Calculated properties

When an O atom (in C3H7O; bonded to C, and to Hf of the surface; accepting an H bond from O) of reacted iPrOH (split into C3H7O (on Hf) and H (on O)) on pristine monoclinic HfO2(001) (coverage 0.95 per nm²) is calculated with PBEsol ΔSCF on r2SCAN+rVV10 geometries (remark: its lab check passed, but had no case like this; the surface is metastable, as it has a lower form; other products may be lower), the O 1s BE (vs. E_vac of the adsorbate-free surface, one-point calibration to experiment) is 536.78 eV and the O 1s core-level shift with respect to the substrate line is 0.60 eV.